| Formula | System | Functional | Remark | Core-level Zn 2p3/2 binding energy (from the vacuum level of the adsorbate-free surface, calibrated to one measured line) [eV] |
|---|---|---|---|---|
| hydroxylated wurtzite ZnO(0001) (5.6 bridging OH/nm²) | surface Zn atom (bonded to 3 O, and to N of the adsorbate; 1.2 Å below the adsorbate-free surface's top heavy atom) beside intact adsorbed NH3, adsorption density 0.92 nm⁻² | r²SCAN ΔSCF on r²SCAN+rVV10 geometries | the slab has an unscreened polarization field; the slab's own field lowers the top's lines by roughly 0.2 eV against the substrate's; its calibration, in a metal, may not carry over; a bond of the surface opens | 1024.50 |